Simulation summary

Formula; Symmetry; Case; Theory; Remark; Formation energy [eV/atom]; experiment
trigonal ordered WSe₁.₂₅Te₀.₇₅; P3m1; -; PBE+D3(BJ); -; -0.35; -
cubic AgTe₃; Im3̄m; -; r²SCAN; doubtful: it includes the strain energy of another functional's geometry; -0.03; -
In2GaAsSb2; Imm2; -; r²SCAN; -; -0.26; -
cubic ReSTe; F4̄3m; -; PBE; -; -0.36; -
trigonal Ta₃VZr₄C₄N₄; P3m1; -; r²SCAN; doubtful: it includes the strain energy of another functional's geometry; -0.82; -
Ruddlesden-Popper barium orthostannate; I4/mmm; -; PBEsol; -; -2.45; -
trigonal Ta₂NbVN₄; P3m1; -; PBE; doubtful: it includes the strain energy of another functional's geometry; -1.01; -
orthorhombic VNbO₄; Pmn2₁; -; LDA; -; -2.85; -
monoclinic HfSnS₂Se₂; Pm; two-dimensional structure, 1L; LDA; doubtful: it includes the strain energy of another functional's geometry; -0.86; -
tetragonal potassium tetrachloropalladate(II) (K₂PdCl₄); P4/mmm; -; LDA; doubtful: it includes the strain energy of another functional's geometry; -1.55; formation enthalpy -1095 kJ/mol (298.15 K)
rhombohedral ordered In₀.₅Ga₀.₅Se; R3m; two-dimensional structure, 1L; PET-OMat-S (machine-learned potential); doubtful: it includes the strain energy of another functional's geometry; -0.53; -
tetragonal TaWO₄; P4̄2₁m; -; WC; doubtful: it includes the strain energy of another functional's geometry; -2.30; -
Hf2TiSnS8; Cm; -; PET-MAD-S 1.6+D3(BJ) (machine-learned potential); -; -1.48; -
tetragonal LaC2; I4/mmm; -; optB88-vdW; doubtful: it includes the strain energy of another functional's geometry; -0.29; formation enthalpy -17 kcal/mol, or -0.246 eV/atom (298 K)
monoclinic Y₂GeSiO₇; Cm; -; SevenNet-0+D3(BJ) (machine-learned potential); -; -3.01; -
rhombohedral ordered InAl₀.₅Ga₀.₅S₃; R3; -; SCAN; doubtful: it includes the strain energy of another functional's geometry; -0.79; -